Calculations on Fe_C in diamond (C) (charge +1, spin 1/2, about D2d symmetry, nucleus: C with 4 C at 1.51 to 1.55 Å, 2.54 Å from the atom with the most spin, mean of 4 alike) with PBEsol on HSE06 geometries (remark: not a gapped ground state in this method) yield an isotropic HFCC for ¹³C of 9.17 MHz, a ¹³C anisotropic hyperfine parameter b (A∥ = a + 2b) of 1.62 MHz and an atomic spin population (Voronoi partitioning) of 0.009 electrons. With harmonic transition-state theory on RPBE//rev-vdW-DF2, we obtain for the reaction Ru(EtCp)2* → Ru(EtCp)* + (EtCp)* on Al-terminated RuAl(100) precovered with 2.5 CH3 per nm² (in-plane cell area 1.61 nm²) (remark: the saddle has no imaginary mode on a rigid slab; DFT didn't follow the whole path; may be too fast, as any rise to the separated fragments isn't counted) a log10 of the reactive sticking coefficient at 300 °C, neglecting site blocking by the layer of -30.4. Calculations on a (110)-cut slab of alpha-PbO2-type SnO2 (Pbcn) with 4 cationic layers and vacuum on both sides (reference cell for hkl: 4.7 × 5.7 × 5.2 Å, adsorbate loading per face: 2 HF per 39 Å²) with one-shot HSE06 on r²SCAN+rVV10 orbitals and geometries (remark: not checked against measurements; sensitive to the arrangement of H; the k-mesh can miss a band edge) yield a mean ionization potential (IP) of the top and bottom surfaces of 9.84 eV, an E_vac − E_CBM averaged over both faces of 6.21 eV and a calculated electronic band gap (counting any surface states) of 3.63 eV. With PBEsol on r²SCAN geometries, we obtain for the recoil ejection of AlF from the surface of initially adsorbate-free Al(110) slab with F added at an areal density of 8.9 nm⁻² (kick along the outward normal to the group AlF as a whole, which has 4 Al-F and 1 Al-Al bonds to the surface and whose Al lies 1.43 Å below the highest atom, 0.90 nm² cell at 0 K) (remark: the same calculation in r2SCAN missed its lab check on differences between elements' cohesive energies) a frozen-fragment dissociation energy for loss of neutral AlF of 7.80 eV. Calculations on a Zn atom (bonded to 4 O; 3.86 Å from the defect) at an O vacancy holding one H (charge +1; as H on metal; the missing O was bonded to 4 Zn; nearest metals Zn at 1.9 Å, Zn at 1.9 Å, Zn at 2.1 Å, Zn at 2.6 Å and Zn at 3.2 Å) in a-In-Zn-O (cation ratio In:Zn = 1:5) with r2SCAN meta-GGA (remark: not checked against measurements; a learned potential made the glass; without the cell's charged background, about 0.2 eV higher per unit of positive charge; with the core hole its sign may differ) yield an initial-state ΔBE(Zn 1s) vs. the Zn mean in the defect-free film of 0.23 eV and a defect-induced initial-state shift in the Zn 1s binding energy of the same atom of 0.08 eV. With r2SCAN meta-GGA, we obtain for an O atom (bonded to 2 Ga and 1 Zn; 3.31 Å from the defect) at interstitial H (charge +1; as a hydroxyl; nearest metals Ga at 2.3 Å, Ga at 2.8 Å, Ga at 2.9 Å, Zn at 2.9 Å and Ga at 3.1 Å) in a-Ga-Zn-O (cation ratio Ga:Zn = 5:1) (remark: such values missed their lab check; a learned potential made the glass; the sign means little, as η is near 1) a ¹⁷O NMR quadrupolar coupling parameter C_Q of 6.06 MHz and a quadrupolar asymmetry of 0.91. Calculations on a surface N atom (bonded to H and 3 Ti, and to Zr of the adsorbate; 0.1 Å above the adsorbate-free surface's top heavy atom; one of 2 alike) beside the adsorbed product of the step N-H* + Zr(NMe2)4 → N-Zr(NMe2)3* + HNMe2 on TiN(111) with a full NH adlayer extending the nitrogen sublattice (adsorbate coverage of 1.08 per nm²) with RPBE ΔSCF on r²SCAN+rVV10 geometries (remark: its lab check passed, but had no case like this; an idealized termination; the product may have lower forms) yield a N 1s core-level binding energy (CLBE, Fermi-level reference, aligned to one measured peak) of 396.85 eV and a binding energy offset of the nitrogen 1s photoemission peak from the substrate's own peak of -0.37 eV. Calculations on the 11 O atoms (those within 4 Å of the defect) at interstitial H (charge -1; as H on metal; nearest metals Zn at 1.6 Å, Zn at 1.7 Å, Zn at 2.8 Å, Zn at 2.8 Å and Ga at 3.0 Å) in amorphous InGaZnO_x (In/Ga/Zn molar ratio 2/1/3) with r2SCAN meta-GGA (remark: not checked against measurements; a learned potential made the glass; usually not the lowest form at this charge; without the cell's charged background, about 0.2 eV higher per unit of positive charge) yield a mean O 1s binding energy shift in the initial-state approximation, relative to the same atoms without the defect of -0.21 eV. Calculations on a Ga atom (bonded to 5 O; 3.14 Å from the defect) at interstitial H (charge -1; as H on metal; nearest metals In at 1.8 Å, In at 2.3 Å, Ga at 2.4 Å, Ga at 2.7 Å and Ga at 3.1 Å) in amorphous InGaZnO_x (In/Ga/Zn molar ratio 1/3/2) with r2SCAN meta-GGA (remark: such values missed their lab check; a learned potential made the glass; usually not the lowest form at this charge; includes a lasting rearrangement of the glass) yield a ⁷¹Ga quadrupolar coupling constant C_Q of -22.2 MHz and a quadrupolar asymmetry of 0.39. With detailed balance with unit sticking on optB88-vdW//rev-vdW-DF2, we obtain for AlCp adsorbed on Al/Cu-terminated η2-CuAl(001) (axes b < c < a) (remark: the same calculation in rev-vdW-DF2 missed its lab check on binding energies) a log10 k_des(200 °C) in s⁻¹ of 2.0, a log10 k_des(300 °C) in s⁻¹ of 4.3 and a log10 k_des(400 °C) in s⁻¹ of 5.9. With transition-state theory on r²SCAN+rVV10, we obtain for a single Ga adatom on Cu(111) (remark: this method missed its lab check on barriers; only a scale, as the barrier is under 3 kT) a single-path hopping rate in the most favourable direction at 25 °C of 1.7e+11 s⁻¹, a single-path hopping rate in the most favourable direction at 100 °C of 2.7e+11 s⁻¹, a single-path hopping rate in the most favourable direction at 250 °C of 4.3e+11 s⁻¹ and a single-path hopping rate in the most favourable direction at 400 °C of 5.6e+11 s⁻¹. Calculations on an In atom (bonded to 5 O; 3.73 Å from the defect) at interstitial H (charge +1; as a hydroxyl; nearest metals Zn at 2.4 Å, Zn at 2.4 Å, Zn at 2.7 Å, In at 2.8 Å and Ga at 2.9 Å) in amorphous InGaZnO4 of low density (5.24 g/cm³) with r2SCAN meta-GGA (remark: such values missed their lab check, which had only other elements; a learned potential made the glass; includes a lasting rearrangement of the glass; the sign means little, as η is near 1) yield a C_Q(¹¹⁵In) of 228 MHz and a quadrupolar asymmetry of 0.94. Calculations on an excess Sc atom in non-crystalline Si2N2O (+1 charge state, average over supercells) with r2SCAN meta-GGA (remark: not checked against measurements; a learned potential made the glass; a lower path may be missing; the guest binds to a flaw of the glass in some cells; the glass settles at the lowest site, which raises the barrier) yield an overall barrier to travel 10 Å from the most stable position of 3.96 eV. Calculations on Cl substituting for Ni at the coincidence interface of Si-terminated NiSi2(111) with N-terminated TiN(111) (solute on an Ni site 1.7 Å from the interface, one per 0.88 nm², 7:12 cell match, 10.9° rotation, TiN strain -2.8% and -2.8%) with r2SCAN meta-GGA (remark: not checked against measurements; an idealized interface, with no sites tried inside the TiN) yield a solute binding energy relative to a substitutional site in bulk NiSi2, negative if bound of -3.35 eV. Calculations on the decomposition of CH3CH2OH* to CH3CH2O* + H* over Mo(110) in the presence of coadsorbed cyclopentadienyl (Cp) at 2.3 nm⁻² (in-plane cell area 1.75 nm²) with r²SCAN+rVV10//rev-vdW-DF2 (remark: the same calculation in rev-vdW-DF2 missed its lab check on clean surfaces' barriers; the clean surface's cell may differ in width) yield a transition-state energy relative to that on the clean surface, both referenced to the gas phase of 0.21 eV. Calculations on BF3 on an initially clean (10-10) surface of GaN (undissociated, 1.01 molecules/nm²) with ωB97M-V//r²SCAN+rVV10 (remark: not checked against measurements; partly dissociated, with a bond stretched by over 18%) yield an adsorption energy (negative if bound) of -2.18 eV. With transition-state theory on HSE06-D3(BJ)//r²SCAN+rVV10, we obtain for the etch step (*Ge)SiCl3 + H2O(g) → *GeH + SiCl3(OH)(g) (H2O breaking the last Si-Ge back bond) on Ge(111):H (1 H per top Ge) (simulation cell of 1.25 nm²) (remark: r2SCAN+rVV10 missed its lab check on barriers) a log10 of the forward rate per vacant site (s⁻¹) from the gas at a reactant partial pressure of 1 Torr and 25 °C of -23.8, a log10 of the forward rate per vacant site (s⁻¹) from the gas at a reactant partial pressure of 1 Torr and 250 °C of -12.7, a log10 of the forward rate per vacant site (s⁻¹) from the gas at a reactant partial pressure of 1 Torr and 600 °C of -6.7, a decadic logarithm of the barrier-crossing rate constant in s⁻¹ from the adsorbed state at 25 °C of -18.2 and a decadic logarithm of the barrier-crossing rate constant in s⁻¹ from the adsorbed state at 250 °C of -6.2. Calculations on one sulfur atom introduced into the amorphous Ti37Al27C36 structure (in one cell, at the most stable site, with nearby atoms Ti 2.41, Ti 2.45, Ti 2.47, Ti 2.52, Ti 2.57, Ti 2.66, Al 2.69, Ti 2.86 Å away) with r2SCAN meta-GGA (remark: a most stable site has a host atom moved to another place, and a lower one may have been missed; a learned potential made the glass) yield a Bader charge on S of -1.41 e, an estimated partial volume per S atom of 3.2 Å3 and a maximum host-atom displacement (C atom) of 3.28 angstrom. With HSE06 hybrid DFT, we obtain for Pd_Zr in m-ZrO2 (total magnetization (μB): 0 for q = -2, 1 for q = -3) (remark: such values missed their lab check) a relaxation energy in charge state -2, from the equilibrium geometry of charge state -3 of 1.32 eV, a S (q = -2, from the q = -3 geometry) of 24, an effective phonon energy ħΩ in charge state -2, along the -2/-3 configuration coordinate of 51 meV, a relaxation energy in charge state -3, from the equilibrium geometry of charge state -2 of 1.25 eV, a S (q = -3, from the q = -2 geometry) of 25 and an effective phonon energy ħΩ in charge state -3, along the -2/-3 configuration coordinate of 45 meV. With RPBE at r²SCAN's lattice, we obtain for O on As's site next to interstitial H in zinc-blende GaAs (F-43m) (charge 0, C3v symmetry, local vibrational mode: the 3rd highest of 4, shared by the defect's O and H, 2-fold degenerate) (remark: the cell may be too small) a harmonic wavenumber for a supercell of 64 lattice sites with single-k-point sampling of 393 cm⁻¹. Calculations on Zn/Ir(111) (single adatom, B step, triangular microfacet) with transition-state theory on RPBE with r²SCAN+rVV10's prefactor (remark: the same calculation in r2SCAN+rVV10 missed its lab check on barriers; only a scale, as the barrier is under 3 kT) yield a rate constant k(400 °C) per path for descent of the step by hopping of 2.1e+11 s⁻¹. With rev-vdW-DF2, we obtain for the dissociation of Ni(cyclo[CCHCHCHCH])* into Ni* and cyclo[CCHCHCHCH]* on the Al-terminated Ni2Al3(10-11) surface (remark: the saddle is mainly another motion than the bond's breaking) a r(Ni···C) of the scissile bond in the transition structure of 3.08 angstrom, a modulus of the imaginary harmonic frequency of the transition structure on a rigid slab of 94 cm⁻¹, a net charge on the adsorbate at the saddle point (Bader partitioning) of -3.41 e and a zero-point energy correction to the forward activation energy of -0.07 eV. Calculations on the first transition state in the aqueous cleavage of the Ge-O bond of Ge(OH)3-OSiH3 (a cluster model of SiGe's oxide) by H3PO4 (1 further explicit water, etchant at 1 mol/L, associative path; at this point: Ge-O forms) with ωB97M-V/SMD//B3LYP-D4 yield a WBI of the Ge–O bond to the leaving group of 0.70, a partial charge on the central Ge from IAO population analysis of 1.77 e, an IAO-derived partial atomic charge on the O being displaced of -0.99 e and a Wiberg bond order (WBO) of the forming germanium–oxygen bond of 0.15. Calculations on the reaction of W(OH)3Cl3 with H2O to form W(OH)4Cl2 and HCl in the gas phase with ωB97X-D3(BJ) yield a length of the reacting W–Cl bond in the first reactant of 2.36 angstrom, a Mayer bond order of the reacting W-Cl bond in the first reactant of 0.97, an atomic charge of W in the first reactant from Hirshfeld population analysis of 0.75 e, a reacting H-O bond distance in reactant 2 of 0.96 angstrom and a MBO(H–O) for the reacting bond in the second reactant of 1.00.